Computed values

hexagonal cobalt arsenide (No. 194)
functional: r2SCAN+rVV10
energy of formation: -0.2 eV per atom
expt.: CoAs (CoP type, Pnma): formation enthalpy -13.6 kcal/mol, or -0.295 eV/atom (298 K)

tetragonal CoO32Ti7V16 (No. 121)
functional: r2SCAN+U
remark: the magnetic order is undecided
largest atomic moment: 2.47 μB
magnetisation: 0.06 T
size of the spin polarisation at Fermi level: 0.00 %
lead of parallel spins over the best other order: -172 meV per magnetic atom

tetragonal Ba4ORbSb3 (No. 140)
functional: r2SCAN+rVV10
energy of formation: -1.6 eV per atom

rhombohedral La3O6Rh (No. 148), (21-34) surface plane
functional: r²SCAN
ionization potential: 3.0 eV